Computed values

We ran HSE06 on Y2FeZnC (P4/mmm) (+1.2% uniaxial strain along [110]) and found that its lowest optical phonon frequency at Γ (imaginary shown as negative) is 60.52 cm^-1. When Zn2CdMg5O8 (P4/mmm, tetragonal) (under 2.5 GPa pressure) is calculated with r2SCAN+D3(BJ), the computed band gap E_g is 1.6 eV. We ran rVV10 on Heusler TiCo2Al (Fm-3m) (remark: without LO-TO splitting) and found that its highest optical phonon frequency at Γ is 336 cm^-1. When TaAl2LiO6 (Pnnm, orthorhombic) is calculated with PBEsol, the polycrystalline shear wave velocity is 4.318 km/s and the Debye temperature derived from elastic moduli is 667.3 K. We ran HSE06 on Al2Se5 (I4/m, tetragonal) and found that its computed direct gap E_g,dir is 2.531 eV. When CaP4 (P2_1/c, monoclinic) is calculated with r2SCAN, the formation energy per atom is -0.6 eV/atom. When AgEuTeF (P4/nmm, tetragonal) is calculated with SevenNet-0 (machine-learned potential), the G_VRH is 17.27 GPa, the polycrystalline Young's modulus (Hill) is 46.76 GPa, the C11 is 80.14 GPa, the C12 is 38.00 GPa, the C13 is 44.43 GPa and the C33 is 67.04 GPa. When BiAgFr2Cl6 (Fm-3m, cubic) is calculated with optB88-vdW, the reciprocal of the direction-averaged inverse hole effective mass is 0.443 mₑ. When Hf2N2S (P-3m1, trigonal) (uniaxial strain ∥ [0001]: +1.5%) is calculated with vdW-DF-cx, the atomic volume is 14 A^3/atom. We ran r2SCAN+D3(BJ) on MgY2O4 (Fd-3m) and found that its atomic volume is 14 A^3/atom. We ran HSE06 on WTaCN (P-6m2, hexagonal) and found that its computed band gap E_g is 0.0 eV. We ran HSE06 on Ti2HfSiC4 (P3m1, trigonal) (biaxially strained by -0.8% in the (0001) plane) and found that its computed band gap E_g is 1.3 eV. When ZnSrSeO5 (C2/c, monoclinic) is calculated with r2SCAN+D3(BJ)-ATM, the atomic volume is 12 A^3/atom. We ran PBEsol on KAg2InCl6 (R-3) (remark: without LO-TO splitting) and found that its highest optical phonon frequency at Γ is 258 cm^-1. We ran MACE-MPA-0 (machine-learned potential) on ZnCo4Ti3 (R-3m, rhombohedral) (remark: without LO-TO splitting) and found that its highest optical phonon frequency at Γ is 285 cm^-1. When Tl2Al2SSe3 (P3m1, trigonal) is calculated with LDA, the atomic volume is 22 A^3/atom. We ran r2SCAN on NdCu2Ge2 (I4/mmm) and found that its density of states N(E) averaged over approximately E_F ± 0.2 eV is 0.601 states/eV per atom, its spin polarization near the Fermi level is 52.31 % and its highest spin magnetic moment among all atomic sites is 2.813 μ_B. We ran r2SCAN on SnGe4 (R3m, rhombohedral) (under 3 GPa pressure) and found that its atomic volume is 24 A^3/atom. When PdLi2F3Cl (Amm2, orthorhombic) is calculated with r2SCAN (remark: doubtful), the relative permittivity ε_r (electronic contribution, averaged over directions) is 3.277 and the directionally averaged long-wavelength refractive index is 1.810. We ran PBEsol on CuNa4KO2Se (P4/mmm, tetragonal) and found that its C13 is 17.25 GPa, its C33 is 89.68 GPa, its C44 is 9.36 GPa, its Poisson's ratio (Hill) is 0.289, its isotropic aggregate V_P is 4.595 km/s and its polycrystalline shear wave velocity is 2.504 km/s. When Pb3Cl3IBr2 (R3, rhombohedral) is calculated with LDA, the K_0 is 22 GPa. We ran PBEsol+SOC on MnNa3H6 (R-3, rhombohedral) and found that its highest spin magnetic moment among all atomic sites is 2.096 μ_B and its largest magnitude of the atomic orbital moment μ_L is 0.055 μ_B. When Rh2InSn3 (Fmm2) is calculated with PBEsol, the K_0 is 125 GPa. When Al4Ir5Ge (P4/mmm, tetragonal) (uniaxial strain ∥ [110]: +1%) is calculated with r2SCAN, the lowest optical phonon frequency at Γ (imaginary shown as negative) is 17.56 cm^-1. We ran r2SCAN on AgSeO3 (P2_1/m, monoclinic) (fixed AgTeO3 cell) (remark: without LO-TO splitting) and found that its highest optical phonon frequency at Γ is 822 cm^-1. We ran MACE-MPA-0 (machine-learned potential) on ZrYP2 (P4/mmm, tetragonal) and found that its atomic volume is 20 A^3/atom. When BiSeO (I4/mmm) (+1% uniaxial strain along [001]) is calculated with r2SCAN0, the computed direct gap E_g,dir is 2.099 eV. When ZnPt3CaSr (R3m, rhombohedral) (under 15 GPa pressure) is calculated with HSE06, the density of states N(E) averaged over approximately E_F ± 0.2 eV is 0.200 states/eV per atom. We ran r2SCAN+D3(BJ)-ATM+SOC on Zn4AgAu3 (R-3m, rhombohedral) (shear strain of +2.25% between the [0001] and [11-20] directions) and found that its density of states N(E) averaged over approximately E_F ± 0.2 eV is 0.233 states/eV per atom. When AuIn2LuO6 (P-1, triclinic) is calculated with r2SCAN, the calculated density is 9.123 g/cm3, the average nearest-neighbor distance is 2.053 Å, the cell parameter a is 3.403 Å, the lattice constant b is 5.424 Å, the length of lattice vector c is 7.028 Å and the average nearest-neighbor distance at the 6-coordinate Lu site is 2.221 Å. We ran r2SCAN on CuZnBa4O6 (C2/m, monoclinic) and found that its lowest optical phonon frequency at Γ (imaginary shown as negative) is 57.85 cm^-1. We ran r2SCAN on Hg2Pb4Se2TeS3 (C2, monoclinic) (remark: doubtful) and found that its reciprocal of the direction-averaged inverse hole effective mass is 0.794 mₑ.